At the r2SCAN level, Au₂GaInSr (space group P4/nmm, tetragonal) shows an unscreened free-electron (Drude) plasma energy of 5.07 eV, a lowest unscreened intraband plasma energy over electric-field directions of 3.33 eV, a lowest plasmon frequency of 11.05 eV, a localized surface plasmon resonance quality factor −ε_1/ε_2 at 633 nm of 0.98, a solar absorptance α_s (opaque) of 29 % and a visible light transmittance of a 10 nm film of 30 %.

According to r²SCAN+rVV10, I₄Rb₂Se (space group I4/mmm, tetragonal) has a conduction-band density-of-states effective mass of 2.7 m_0, a CB effective density of states at 300 K of 1.1e+20 cm^-3, an energy offset of the second conduction band from the first of 0.93 eV, an effective mass of holes of 4.7 m_0, a hole DOS mass m_dh of 7.4 m_0 and an effective density of states for holes at T = 300 K of 5.1e+20 cm^-3.

At the r2SCAN level, Mg3Al13 (space group Amm2) shows a L* of 95, a CIELAB a* of -1, a b* (CIELAB color) of -1 and a CIE 1976 a,b chroma of 2.

At the r²SCAN shifted to the HSE06 gap level, EuMgF4 (space group Cmcm) shows a n(0) of 1.50, an ε_inf of 2.26, a 589 nm refractive index of 1.52, a birefringence in the long-wavelength limit of 0.014, a refractive-index anisotropy at 589 nm of 0.014 and an Abbe number (ν_d) of 44.

According to r2SCAN, La4Pt2Cu5 (space group P2/m) has a spectral width of the indefinite-permittivity range of 0.00 eV and a mean ε2 over 800–2500 nm (interband only, no Drude term) of 39.

At the r2SCAN level, ordered Hf₀.₅Ti₂.₅C₂ (space group C2/m, monoclinic) shows a real permittivity ε′ at 633 nm of 3.3 and an ε_2 at 633 nm of 14.

According to r2SCAN, CuLiO₂Se₂Tb₂ (space group P-4m2, tetragonal) has an effective mass of conduction electrons within the a–b plane of 0.36 m_0 and an electron effective mass along c of 1.1 m_0.

At the r2SCAN level, In2HfI4Br2 (space group C2/m) shows a r2SCAN-calculated gap in the absence of spin-orbit effects of 2.19 eV.

At the r2SCAN level, AsCuO₄Tl₂ (space group P2₁, monoclinic) shows a hole effective mass along the b axis of 1.4 m_0 and a m_h at 2° to the (100) plane normal of 14 m_0.

At the r2SCAN level, Ni2PdTe2 (space group C2/c) shows a real permittivity ε′ at 633 nm of -6.4 and an ε_2 at 633 nm of 15.

According to r2SCAN, Co₃Nb₂Ru₃ (space group Pmmm, orthorhombic) has a free-carrier plasma frequency of 4.22 eV, a r.m.s. Fermi speed of 3.33 ×10⁵ m/s, an interconnect figure of merit ρλ of 10.2 ×10⁻¹⁶ Ω m², a lowest Drude plasma frequency of 3.34 eV, an ω_p,max of 4.91 eV and a figure of merit ρλ along the optimal transport axis of 7.49 ×10⁻¹⁶ Ω m².

According to r2SCAN, Zr3Mn2Rh (space group P4/mmm) has a free-carrier plasma frequency of 3.67 eV, a r.m.s. Fermi speed of 3.24 ×10⁵ m/s, an interconnect figure of merit ρλ of 12.5 ×10⁻¹⁶ Ω m², a lowest Drude plasma frequency of 1.37 eV, an ω_p,max of 4.39 eV and a figure of merit ρλ along the optimal transport axis of 8.78 ×10⁻¹⁶ Ω m².

At the r²SCAN+U level, MgO₁₀P₂V₂ (space group P1, triclinic) shows an average volume per atom of 11 Å³ per atom.

According to r2SCAN, Cu₂InMg₂ (space group C2/m, monoclinic) has a (ρλ)_max (worst transport axis) of 17.8 ×10⁻¹⁶ Ω m².

According to r2SCAN, Mo₄Na₅O₁₆Y (space group I4₁/a, tetragonal) has a K_0 of 56 GPa.

At the r²SCAN+rVV10 shifted to the HSE06 gap level, As₂KPRb (space group Fmmm, orthorhombic) shows a n(0) of 2.70, an ε_inf of 7.29, a 589 nm refractive index of 2.14, a birefringence in the long-wavelength limit of 0.920, a refractive-index anisotropy at 589 nm of 0.587 and an optical absorption edge at 1 μm⁻¹ (direct transitions only) of 1.41 eV.